Simulation summary

According to r²SCAN+rVV10, a supported Ag_5 cluster on NH2- and NH-covered β-Si3N4(10-10) (4.5 and 4.5 per nm², respectively) (most stable structure that is 3D or stands on the surface) has a closest Ag···Ag contact within the cluster of 2.56 Å, a closest contact with a surface N atom of 2.28 Å, a Bader charge transfer from the cluster to the support (positive when the cluster loses electrons) of -0.15 e, a Σm_Hirshfeld over the cluster atoms (spin only) of 0.8 Bohr magnetons and an E_adh (vs. isolated cluster at its as-adsorbed geometry, positive if bound) of 3.57 eV.